DFT results

TaMoB, (001) film, about 8 Å thick (on the ordered crystal's own axes), with Re for the outermost Mo | vdW-DF3-opt1 | work function: 4.29 eV
K2AlF6 (space group #164), (11-20) slab, d_slab = 11.2 Å | HISS | work function: 10.04 eV
Ca2Mg5Y (space group #139), (100) slab, d_slab = 5.3 Å | LDA | work function: 3.32 eV
FeIr2Rh (space group #139), (100) slab, d_slab = 5.7 Å | LDA | work function: 5.18 eV
LaRuGe3 (space group #107), (100) slab, d_slab = 8.8 Å | HSE06 | work function: 4.07 eV
WIr8 (space group #139), (001) slab, d_slab = 7.7 Å | LDA | work function: 5.15 eV
YbMn2Ge2 (space group #139), (100) slab, d_slab = 3.9 Å | PBEsol | work function: 4.17 eV
CaMgAuIn, (110) film, thickness t ≈ 12 Å (ordered-cell indices), Al substitution at the outermost In sites | HSE06 | work function: 3.84 eV
Ti3Mo3Al2 (space group #155), (10-10) slab, d_slab = 10.2 Å | HISS | work function: 3.93 eV
SrPtGa3 (space group #107), (100) slab, d_slab = 10.9 Å | HSE06 | work function: 3.81 eV
PdZrSb2 (space group #129), (100) slab, d_slab = 6.3 Å | r2SCAN+SOC | work function: 4.47 eV
HfCoSi (space group #62), (010) slab, d_slab = 9.5 Å | LDA | work function: 4.66 eV
RuAl6Si2 (space group #189), (10-10) slab, d_slab = 17.5 Å | MS1 | work function: 3.79 eV
SrLa4Pt4 (space group #87), (100) slab, d_slab = 4.8 Å | PBEsol | work function: 3.07 eV
MgMnGe, (100) film, about 8 Å thick | r2SCAN (remark: doubtful) | work function: 4.11 eV
VCo3Ga2 (space group #123), (110) slab, d_slab = 5.7 Å | r2SCAN (remark: doubtful) | work function: 4.53 eV
Zr2TiN (space group #71), (010) slab, d_slab = 6.1 Å | HSE06 | work function: 3.18 eV
Ir2Pt (space group #139), (100) slab, d_slab = 8.2 Å | HSE06 | work function: 5.17 eV
La3Ag2Zn, (110) film, approximately 11 Å thick, {110} in cubic notation | r2SCAN | work function: 2.78 eV
MgGa5 (space group #12), (110) slab, d_slab = 7.3 Å | BEEF-vdW | work function: 4.05 eV
HfNiGe2 (space group P4/nmm), (100) surface, 5.7 Å film | PBEsol | work function: 4.48 eV
Ni4CuSe8 (space group #216), (001) slab, d_slab = 9.9 Å | PBEsol | work function: 5.23 eV
BaSrGe3 (space group #63), (100) slab, d_slab = 9.7 Å | HISS | work function: 3.11 eV
Sr2As (space group I4/mmm), (100) surface, 11.9 Å film | r2SCAN | work function: 2.45 eV
LaFe2Si, (11-20) film, thickness t ≈ 8 Å (ordered-cell indices), Os substitution at the outermost Fe sites | HSE06 (remark: doubtful) | work function: 3.51 eV
HfIn2, (010) film, about 14 Å thick, with Sn for the outermost In | r2SCAN | work function: 3.87 eV
MgLaSn (space group #129), (100) slab, d_slab = 18.4 Å | LDA | work function: 3.57 eV
BaIrGa2 (space group #166), (10-10) slab, d_slab = 12.3 Å | HISS | work function: 3.20 eV
MoMn2Al, (110) film, around 8 angstroms thick, outermost aluminum swapped out for indium | PBEsol | work function: 4.58 eV
Zr3CoNi2Al3 (space group #189), (10-10) slab, d_slab = 11.7 Å | r2SCAN | work function: 3.73 eV
WRhPt3Ni (space group #63), (110) slab, d_slab = 8.1 Å | PBEsol | work function: 5.07 eV
TiCuAl (space group P-6m2), (11-20) surface, 6.3 Å film | r2SCAN | work function: 4.43 eV